| crystal | system | method | remark | quadrupole coupling C_Q of ⁷¹Ga [MHz] |
|---|---|---|---|---|
| low-density amorphous InGaZnO4 (5.24 g/cm³) | Ga atom (bonded to 4 O; 3.81 Å from the defect) at an O vacancy (charge +2; the missing O was bonded to 1 In, 1 Ga and 1 Zn; nearest metals In at 1.8 Å, Zn at 2.1 Å, Ga at 2.5 Å, Zn at 2.8 Å and Zn at 3.1 Å) | HSE06 on r2SCAN geometries | such values missed their lab check; a learned potential made the glass; includes a lasting rearrangement of the glass | 23.3 |